| Formula | Space group | Case | Functional | Result |
|---|---|---|---|---|
| HgAlInS$_2$Te$_2$ | C2, no. 5 | - | DFT-r2SCAN | mean electron mass 0.18 m_e |
| Cs$_2$CdSe$_2$ | Ibam, no. 72 | at the lattice parameters of Cs$_2$CdS$_2$ | DFT (LDA) | computed smallest direct gap 2.035 eV |